Simulation summary

CdCN$_2$ (cadmium cyanamide) [I$\bar{4}$2d], under biaxial strain of +0.75% in the (100) plane
functional: DFT-r2SCAN
energy relative to the unstrained structure: 0.332 meV per atom
mean in-plane stress (negative in compression): 0.438 GPa

BaMgB2O5 [C2], -1% biaxial strain in the (100) plane
functional: DFT-r2SCAN
energy relative to the unstrained structure: 0.942 meV per atom
mean in-plane stress (negative in compression): -1.163 GPa

AlNbO$_4$ (aluminum niobate) [Cmmm], uniaxial strain ∥ [100]: +3%, transverse dimensions constant
functional: DFT-PBEsol
energy relative to the unstrained structure: 15.61 meV per atom
uniaxial stress (tension positive): 16.19 GPa

BeS (beryllium sulfide) [P$\bar{3}$m1], (0001) in-plane biaxial strain of -3%, no out-of-plane cell relaxation
functional: SevenNet-0+D3(BJ) (machine-learned potential)
energy relative to the unstrained structure: 18.75 meV per atom
mean in-plane stress (negative in compression): -6.497 GPa

Ta$_2$O$_5$ (tantala) [Pmmn], under biaxial strain of -3% in the (001) plane
functional: r²SCAN+SOC
energy relative to the unstrained structure: 38.28 meV per atom
mean in-plane stress (negative in compression): -14.37 GPa

gamma-H$_4$NBr [P4/nmm], uniaxial [100] strain of +1.5%
functional: DFT (LDA)
energy relative to the unstrained structure: 0.117 meV per atom
uniaxial stress (tension positive): 0.437 GPa

scheelite-type ScVO4 [I41/a], -1.5% biaxial strain in the (001) plane
functional: r²SCAN+D3(BJ)
energy relative to the unstrained structure: 5.551 meV per atom
mean in-plane stress (negative in compression): -5.864 GPa

rutile tin dioxide [P4$_2$/mnm], uniaxial strain ∥ [110]: +1.6%, transverse dimensions constant
functional: rigid-ion Morse (force field)
energy relative to the unstrained structure: 3.949 meV per atom
uniaxial stress (tension positive): 6.428 GPa